Simulation summary

Calculations on BN (Fmm2) (-3% uniaxial strain along [001], other dimensions held) with rev-vdW-DF2 yield a lowest optical-branch frequency at the BZ center (negative for an imaginary mode) of 734.8 cm-1. Calculations on orthorhombic IrPtGe2 (Pmc21, No. 26) with r2SCAN meta-GGA yield a calculated energy gap of 0.00 eV. With PBE0@PBE, we obtain for a sheet of AuHO2 (remark: doubtful) an E_vac − E_VBM of 8.01 eV. With DFT (PBE), we obtain for a sheet of Ga2SeS (-1% uniaxial strain along a shortest lattice vector) an electron effective mass of 0.19 m₀. With AM05, we obtain for orthorhombic CuTi (Cmcm, No. 63) (on the lattice of CuZr) a calculated energy gap of 0.00 eV. Calculations on rhombohedral GdZn2Al (R-3m, No. 166) with PBE+U yield a net magnetization of 0.00 μB per atom. Calculations on orthorhombic Hf2TiMoSi4 (Pmmm, No. 47) with r2SCAN meta-GGA yield a longest Mo bond length in the first coordination shell of 2.936 Å. Calculations on monoclinic ZrVMoSi6 (P2, No. 3) with DFT (PBEsol) yield an average distance from the V site to its 10 nearest neighbors of 2.648 Å. With DFT (PBEsol), we obtain for trigonal NiAgIn (P3m1, No. 156) a mass density of 9.973 g/cm³, a mean nearest-neighbour distance of 2.670 Å, a cell parameter a of 4.428 Å, a c of 5.519 Å and an average distance from the Ag site to its 14 nearest neighbors of 2.919 Å. Calculations on hexagonal tantalum monophosphide (TaP) (P-6m2, No. 187) (-1.2% biaxial strain in the (0001) plane) with r2SCAN meta-GGA yield a lowest optical-branch frequency at the BZ center (negative for an imaginary mode) of 324.6 cm-1. Calculations on monoclinic Ga4PAs2Sb (Pm, No. 6) with PET-MAD-S 1.6 (machine-learned potential) (remark: without LO-TO splitting) yield an ω_max(Γ) of 334 cm-1. Calculations on Ag9InAuBi (P3m1) with PET-OMAD-S (machine-learned potential) yield a heat of formation of 0.01 eV per atom. With DFT (PBE), we obtain for CsPt2Se3 (R-3m) (+1% biaxial strain in the (0001) plane) a calculated minimum vertical band gap of 0.967 eV. Calculations on triclinic MgSnS3 (P1, No. 1) (on the lattice of MgTiS3) with r2SCAN meta-GGA yield a mean nearest-neighbour distance of 2.460 Å and an average distance from the Sn site to its 6 nearest neighbors of 2.547 Å. Calculations on H4NBr (P-43m) with GW (G0W0@LDA) yield a calculated minimum vertical band gap of 6.682 eV. Calculations on monoclinic SnGeSiN4 (Cm, No. 8) (+1% biaxial strain in the (001) plane) with DFT (PBEsol) yield a calculated energy gap of 1.03 eV. Calculations on Ag2ZnSnS4 (I-42m) (+2.4% biaxial strain in the (100) plane) with PET-OMAD-S (machine-learned potential) yield a strain energy E_s of 4.112 meV/atom and an average in-plane stress (σ_xx + σ_yy)/2 (tensile > 0) of 1.213 GPa. Calculations on tetragonal TiTaRu2 (P4/mmm, No. 123) with WC yield a volume of 14.9 Å^3/atom. With HSE03, we obtain for a sheet of InTaS2Se2 a calculated energy gap of 0.81 eV. With r2SCAN meta-GGA, we obtain for monoclinic AlB3N2As2 (Cm, No. 8) (on the lattice of AlB3N2P2) a mean nearest-neighbour distance of 1.732 Å and a d_avg (As site to first-shell neighbours) of 1.988 Å. Calculations on Li3Ag3Sn2 (R3m) (+0.5% uniaxial strain along [1-100]) with r2SCAN meta-GGA yield a c of 22.80 Å, a mass density of 6.803 g/cm³, a mean nearest-neighbour distance of 2.813 Å, a shortest Sn nearest-neighbour distance of 2.799 Å, a longest Sn bond length in the first coordination shell of 3.367 Å and an average strain perpendicular to the loading direction of -0.311 %. With PBE+D3(BJ), we obtain for orthorhombic WMo3Se8 (Imm2, No. 44) a cell parameter a of 3.279 Å, a cell length b of 25.48 Å, a c of 5.680 Å, a mass density of 7.723 g/cm³ and a mean nearest-neighbour distance of 2.529 Å. Calculations on hexagonal Sr3ReH7 (P63/mmc, No. 194) (+1.5% uniaxial strain along [0001]) with HSE06@PBE yield a calculated minimum vertical band gap of 1.850 eV. With r2SCAN meta-GGA, we obtain for Ba3ZrTi2O9 (P4/mmm) an electron effective mass of 0.71 m₀.